DFT results

CuSnSbSe₃ in P2₁/m | HSE06 | computed widest gap near the Fermi level 0.817 eV | computed gap between filled and empty levels 0.817 eV
Na2MgC2O6 in R-3, B substituting for C, 1 in 8 | PBEsol | computed widest gap near the Fermi level 4.305 eV | computed gap between filled and empty levels 0.138 eV